V_Ga near the HfO2/GaN(0001) interface, 4.2-Å depth in GaN relative to interface 2, (000-1) (N-polar) GaN face adjoining HfO2, bonded to 4 N atoms by HSE (remark: one site in one model; shallow levels aren't counted; the defect moves or rebonds away from this site; includes a wider rearrangement of the stack) => stable charge state at the VBM of GaN 4 e, favored charge state under n-type-limit conditions, EF = EC of GaN -3 e
(V_N + F) near the interface of GaN(1-100) with overlying SiO2, depth in GaN = 0.5 Å, relative to interface 1 by r²SCAN (remark: one site in one model; shallow levels aren't counted) => stable charge state at the VBM of GaN 2 e, favored charge state under n-type-limit conditions, EF = EC of GaN 0.00 e
N vacancy near the interface of Al0.5Ga0.5N strained in-plane to the GaN(0001) lattice, 1.6-Å depth in GaN relative to interface 1, (0001) (Ga-polar) GaN face adjoining Al0.5Ga0.5N, bonded to 4 Ga atoms by TASK (remark: one site in one model; shallow levels aren't counted) => stable charge state at the VBM of GaN 1 e, favored charge state under n-type-limit conditions, EF = EC of GaN -1 e
N vacancy near the Si3N4/GaN interface, polar faces of GaN, 3.9 Å inside GaN from interface 1, Si3N4/GaN on the (0001) Ga face by HISS (remark: one site in one model; shallow levels aren't counted) => stable charge state at the VBM of GaN 3 e, favored charge state under n-type-limit conditions, EF = EC of GaN -1 e